Computed values

crystal & space group & case & functional & remark & ¹⁷⁷Hf HFC principal value A_ii (lowest in magnitude) [MHz] & intermediate-magnitude principal value of the ¹⁷⁷Hf hyperfine tensor [MHz] & ¹⁷⁷Hf HFC principal value A_ii (greatest in magnitude) [MHz] \\
\hline
polar orthorhombic HfO2 & Pca2_1 & v_O–v_O, charge -1, spin 1/2, on the O site with 4 Hf at a mean 2.18 Å and the O site with 4 Hf at a mean 2.18 Å, about C1 symmetry, nucleus: Hf with 6 O at 2.09 to 2.33 Å, 3.39 Å from the atom with the most spin & DFT-HSE06 & hardly checked against measurements for such a metal; this charge is never the stable one; the electron may be partly the host's own; the orbital term is left out, and may be large; the isotropic part lacks core polarization & -14.6 & -15.9 & -20.2 \\